Calculated properties

Task: estimate the HSEsol result for a (10-10) slab of PdPt2La3Mg3 [P-62m, #189] (13.2 Å film).
Answer: E_vac − E_F 2.73 eV

Q: What does r²SCAN give for Zn substituting for Cu in CuHfP2 [P4/nmm] (1 in 8)?
A: The substitution energy E_sub is 0.86 eV.

Task: estimate the r²SCAN result for mercury on the zinc site in ZnTi2N MAX phase (12.5% Hg).
Answer: density of states within about 0.4 eV of the Fermi energy 0.491 states/eV per atom

Task: estimate the r²SCAN result for lead on the aluminum site in Al2BeSiN4 [I-42m, #121] (1 in 16).
Answer: substitution energy E_sub 7.96 eV

Q: What does GGA-PBEsol give for a (010) slab of Sn2Ta [Fddd, #70] (4.9 Å film)?
A: The E_surf is 1.29 J/m^2.

Q: What does GGA-PBEsol give for the (10-10) surface of Co3Zn [R-3m] (6.5 Å film)?
A: The E_surf is 2.33 J/m^2.

Q: What does MS-PBEl give for K4Pt2TeSe3 [Cm]?
A: The ΔH_mix relative to K2PtTe2 (Immm) and K2PtSe2 (Immm) is 10.38 meV/atom.

Q: What does GGA-PBEsol give for a (100) slab of Ni4Pd3Co [I4/mmm, #139] (7.4 Å film)?
A: The E_vac − E_F is 5.04 eV.

Task: estimate the GGA-PBEsol result for lead on the indium site in In3Pd3Mg [R-3m, #166] (1 in 12).
Answer: density of states within about 0.4 eV of the Fermi energy 0.410 states/eV per atom

Q: What does DFT-LDA give for In substituting for Al in L12 TiAl3 [Pm-3m] (1 in 24) (remark: doubtful: it includes the strain energy of another functional's geometry)?
A: The substitution energy E_sub is 0.76 eV.

Task: estimate the GGA-PBEsol result for Y2Ag2Te3Se [P-3m1].
Answer: cell volume per atom 26.4 Å3/atom

Q: What does DFT-LDA give for Si substituting for Ga in In3GaAs4 [P3m1] (1 in 4)?
A: The calculated HOMO-LUMO gap is 0.000 eV.

Task: estimate the HSE result for a (010) slab of MoV3 [Cmcm, #63] (16.8 Å film).
Answer: E_vac − E_F 4.79 eV

Task: estimate the BEEF-vdW result for phosphorus on the sulfur site (next to 3 Ca and 3 Sb) in Ca3Sb2S4Te2 [R-3m, #166] (1 in 16).
Answer: substitution energy E_sub 2.06 eV

Task: estimate the r²SCAN result for CoNb2TiHf3Sb2 [Amm2, #38].
Answer: density of states within about 0.4 eV of the Fermi energy 0.604 states/eV per atom, arithmetic mean of the Voigt and Reuss shear moduli 74.68 GPa, E_VRH 191.7 GPa, ΔH_mix relative to Hf3Ti3CoSb2 (P-62m) and Hf3Nb3CoSb2 (P-62m) -2.993 meV/atom, ν_H 0.283 and v_L (polycrystal) 4.883 km s⁻¹

Q: What does LAK give for SnSrS2 [Pmn2_1, #31]?
A: The calculated largest spacing between adjacent energy levels near the Fermi level is 1.112 eV and the calculated HOMO-LUMO gap is 1.112 eV.

Q: What does GGA-PBEsol give for a (001) slab of NiPd [C2/m, #12] (4.3 Å film)?
A: The avg. NN distance r_NN is 2.446 Å, the vertical distance between the film's topmost and bottommost nuclei is 2.644 Å and the closest atom–atom distance is 2.446 Å.

Q: What does mBEEF give for a neutral Ir vacancy in SrIr2Si2 [I4/mmm] (25-atom cell, from the pure elements) (remark: doubtful: it includes the strain energy of another functional's geometry)?
A: The formation energy E_f is 2.36 eV.

Task: estimate the HSEsol result for WCr2 [Fd-3m].
Answer: density of states within about 0.4 eV of the Fermi energy 0.804 states/eV per atom

Q: What does RS-DDH give for silver on the calcium site (4-fold site) in TaLaCa2O6 [Pc, #7] (1 in 8)?
A: The calculated largest spacing between adjacent energy levels near the Fermi level is 3.553 eV, the calculated HOMO-LUMO gap is 2.601 eV, the net spin magnetisation per cell is 1 μ_B and the largest atomic spin magnetic moment is 0.431 μ_B.

Task: estimate the HSE result for In substituting for Zn (6-fold site) in Zn2VO4 [Imma] (1 in 8) (remark: doubtful).
Answer: calculated largest spacing between adjacent energy levels near the Fermi level 0.623 eV

Q: What does GGA-PBEsol give for a neutral copper monovacancy in CuPtFe [Imm2, #44] (27-atom cell, from the pure elements)?
A: The formation energy E_f is 1.41 eV.

Task: estimate the r²SCAN result for Cd5SSe4 [Immm, #71].
Answer: a-axis lattice constant 3.989 Å, lattice constant b 5.649 Å, unit-cell parameter c 19.97 Å, ρ_calc 6.717 g/cm³, avg. NN distance r_NN 2.798 Å and closest atom–atom distance 2.747 Å

Task: estimate the r²SCAN+rVV10 result for neutral antisite gold on the bismuth sublattice in BiAu7 [Fm-3m, #225] (32-atom cell).
Answer: density of states within about 0.4 eV of the Fermi energy 0.276 states/eV per atom